DFT results

| Compound | Space group | Case | Method | Remark | Result |
|---|---|---|---|---|---|
| alpha-Al2O3 | R-3c | Zn on Al's site next to interstitial Cu, charge 0, atom: Al with 6 O at 1.78 to 2.17 Å and 1 Cu at 2.17 Å, 2.2 Å from the defect | r2SCAN ΔSCF | such values missed their lab check, which had only other elements | E_B(Al 2p) − E_B(Al 2p, perfect crystal) -0.32 eV; Al 2p initial-state CLS vs. defect-free bulk -0.08 eV; final-state contribution to the Al 2p core-level shift relative to the perfect crystal -0.24 eV |
| amorphous Al2O3 on amorphous InGaZnO4 | - | Al atom (bonded to 4 O at 1.74 to 2.15 Å and 1 S at 2.35 Å; bonded to the added S; 3.3 Å into the amorphous Al2O3 from the interface) at an O vacancy with added S (charge +2; 5.6 Å into the amorphous Al2O3 from the interface) in a stack | PBEsol ΔSCF on HSE06 geometries | atoms' shifts narrowly missed their lab check; one small model of the interface; includes a wider rearrangement of the stack; the frozen core made Al's shifts 12% off in test molecules | Al 2p BE shift (reference: mean peak position inside the amorphous Al2O3, defect absent) 0.74 eV; initial-state (IS) core-level shift ΔE_IS of Al 2p, with the mean binding energy inside the defect-free amorphous Al2O3 taken as zero 1.03 eV; Al 2p binding energy shift arising from final-state effects, relative to the average line inside the amorphous Al2O3 in the absence of the defect -0.29 eV |
| zircon-type HfSiO4 | - | Al_Si–H_i, charge 0, atom: Al with 4 O at 1.70 to 1.80 Å, part of the defect | PBEsol ΔSCF on r2SCAN geometries | such values missed their lab check, which had only other elements | Al 2p core-level binding energy shift relative to substitutional Al on the Si site in charge state -1 0.81 eV |
| Al1 As1 | - | Vac_As–H_i, charge 0, atom: Al with 3 As at 2.47 to 2.65 Å and 1 Al at 2.95 Å, 2.1 Å from the defect | r2SCAN ΔSCF | such values missed their lab check, which had only other elements; one k-point can split like atoms by about 0.3 eV | E_B(Al 2p) − E_B(Al 2p, perfect crystal) -0.20 eV; Al 2p initial-state CLS vs. defect-free bulk 0.03 eV; final-state contribution to the Al 2p core-level shift relative to the perfect crystal -0.23 eV |
| Al2O3 (amorphous) on Ga2O3(-201) (β phase) | - | Al atom (bonded to 4 O at 1.75 to 1.83 Å; 2.4 Å from the defect's centre; 2.3 Å into the amorphous Al2O3 from the interface) at an O vacancy with added 2 H (charge +2; 0.6 Å into the amorphous Al2O3 from the interface) in a stack | PBEsol ΔSCF on HSE06 geometries | atoms' shifts narrowly missed their lab check; one small model of the interface; the glass has partly ordered; atoms move off their sites; the frozen core made Al's shifts 12% off in test molecules | ΔBE (Al 2p, same atom, with defect minus without) 1.20 eV; Al 2p binding-energy shift excluding final-state screening, vs. the same atom with no defect 1.21 eV; final-state contribution to the Al 2p core-level shift relative to the same atom without the defect -0.01 eV |
| h-BN | P63/mmc | Al on B's site next to a vacancy of N, at the measured lattice, charge +1, atom: Al with 3 N at 1.77 to 2.14 Å, part of the defect | HSE06 ΔSCF on r2SCAN geometries | such values missed their lab check, which had only other elements | Al 2p core-level binding energy shift relative to substitutional Al on the B site in charge state 0 1.92 eV |
| Al2O3/4H-SiC(0001) | - | Al atom (bonded to 5 O at 1.84 to 1.98 Å; 3.0 Å from the defect's centre; 1.7 Å into the amorphous Al2O3 from the interface at the Si face (0001) of 4H-SiC) at interstitial H (charge +1; 1.2 Å into the amorphous Al2O3 from the interface at the Si face (0001) of 4H-SiC) in a stack | HSE06 ΔSCF | atoms' shifts narrowly missed their lab check; one small model of the interface; the frozen core made Al's shifts 12% off in test molecules | Al 2p BE shift (reference: mean peak position inside the amorphous Al2O3, defect absent) 0.33 eV |
| amorphous In3GaZn2O8 capped with amorphous Al2O3 | - | Al atom (bonded to 5 O at 1.80 to 2.01 Å; 3.2 Å from the defect's centre; 1.8 Å into the amorphous Al2O3 from the interface) at an O vacancy (charge +2; 2.1 Å into the amorphous Al2O3 from the interface) in a stack | r2SCAN ΔSCF on HSE06 geometries | atoms' shifts narrowly missed their lab check; one small model of the interface; includes a wider rearrangement of the stack; atoms move off their sites; the frozen core made Al's shifts 12% off in test molecules | ΔBE (Al 2p, same atom, with defect minus without) 1.08 eV |
| Si(001)–Al2O3 interface | - | Al atom (bonded to 4 O at 1.77 to 1.87 Å and 1 P at 2.64 Å; bonded to the added P; 1.5 Å into the amorphous Al2O3 from the interface) at a Si dangling bond (backed by two Si and one O) with P in place of the Si (charge -2; 0.5 Å into the Si from the interface) in a stack | r2SCAN ΔSCF on HSE06 geometries | atoms' shifts narrowly missed their lab check; one small model of the interface; includes a wider rearrangement of the stack; the defect has rebonded away from its first site; the frozen core made Al's shifts 12% off in test molecules | Al 2p BE shift (reference: mean peak position inside the amorphous Al2O3, defect absent) -2.12 eV |
| Al1 N1 | - | Hf_Al–N_i, charge -2, atom: Al with 5 N at 1.94 to 2.02 Å, 1.9 Å from the defect | r2SCAN ΔSCF | such values missed their lab check, which had only other elements | E_B(Al 2p) − E_B(Al 2p, perfect crystal) -1.28 eV; Al 2p initial-state CLS vs. defect-free bulk -1.15 eV; final-state contribution to the Al 2p core-level shift relative to the perfect crystal -0.13 eV |
| Ge(001)–Al2O3 interface | - | Al atom (bonded to 5 O at 1.79 to 1.98 Å; 3.4 Å from the defect's centre; 2.9 Å into the amorphous Al2O3 from the interface) at a Ge dangling bond (backed by three Ge) (charge +1; 0.3 Å into the Ge from the interface) in a stack | HSE06 ΔSCF | atoms' shifts narrowly missed their lab check; one small model of the interface; includes a wider rearrangement of the stack; the frozen core made Al's shifts 12% off in test molecules | Al 2p BE shift (reference: mean peak position inside the amorphous Al2O3, defect absent) 0.57 eV |
| pseudomorphic Al0.25Ga0.75N on GaN(0001) | - | Al atom (bonded to 3 N at 1.81 Å; 2.4 Å from the defect's centre; 3.4 Å into the Al0.25Ga0.75N from the interface at the N face (000-1) of GaN) at an N vacancy (charge +3; 4.1 Å into the Al0.25Ga0.75N from the interface at the N face (000-1) of GaN) in a stack | r2SCAN ΔSCF on HSE06 geometries | atoms' shifts narrowly missed their lab check; one small model of the interface; the alloy is an ordered stand-in; a final state kept from drawing electrons into an empty level; the frozen core made Al's shifts 12% off in test molecules | Al 2p core-level shift relative to the mean binding energy inside defect-free Al0.25Ga0.75N 1.65 eV |
| Al2O3 on GaN(0001) | - | Al atom (bonded to 4 O at 1.66 to 1.92 Å; 2.3 Å from the defect's centre; 4.2 Å into the amorphous Al2O3 from the interface at the N face (000-1) of GaN) at interstitial H (charge +1; 2.1 Å into the amorphous Al2O3 from the interface at the N face (000-1) of GaN) in a stack | r2SCAN ΔSCF on HSE06 geometries | atoms' shifts narrowly missed their lab check; one small model of the interface; the glass has partly ordered; includes a wider rearrangement of the stack; the frozen core made Al's shifts 12% off in test molecules | ΔBE (Al 2p, same atom, with defect minus without) 0.48 eV |
| amorphous Al2O3 capped with amorphous ZrO2 | - | Al atom (bonded to 4 O at 1.74 to 1.83 Å; 2.9 Å from the defect's centre; 1.7 Å into the amorphous Al2O3 from the interface) at an O vacancy (charge +2; 0.9 Å into the amorphous Al2O3 from the interface) in a stack | r2SCAN ΔSCF on HSE06 geometries | atoms' shifts narrowly missed their lab check; one small model of the interface; includes a wider rearrangement of the stack; atoms move off their sites; the frozen core made Al's shifts 12% off in test molecules | ΔBE (Al 2p, same atom, with defect minus without) 0.47 eV |